{"compound": "CoAg2Cu2", "space_group": "R3m, #160", "system": "ε_biax = +1% in the (0001) plane", "method": "PBEsol", "electronic DOS in a window of about ±0.2 eV centered on the Fermi energy [states/eV per atom]": 0.630, "spin polarization around the Fermi energy [%]": -52.43, "largest on-site spin moment [μB]": 1.663, "average in-plane stress (tensile positive) [GPa]": 2.642}
{"compound": "LaN", "space_group": "Fm-3m, #225", "system": "lattice parameters set to HoN values", "method": "WC", "electronic DOS in a window of about ±0.2 eV centered on the Fermi energy [states/eV per atom]": 0.371, "⟨v_F⟩ [10⁵ m/s]": 6.142}